crystal  space group  functional  surface energy [J/m²]
(11$\bar{3}$) HoRh$_3$As$_2$ surface  #12  r2SCAN meta-GGA  1.32